Calculated properties

Calculations on Ca<sub>2</sub>Pd<sub>3</sub>P in R-3m with r²SCAN yield a bulk modulus B of 102 GPa.
With r²SCAN, we obtain for Mg<sub>8</sub>Pd<sub>2</sub>Si in C2/m a bulk modulus B of 57 GPa.
Calculations on Na<sub>3</sub>Sn<sub>2</sub>ClF<sub>6</sub> in R-3c with r²SCAN yield a bulk modulus B of 23 GPa.
With r²SCAN, we obtain for Hf4AuSnN2 in P-6m2 a bulk modulus B of 176 GPa.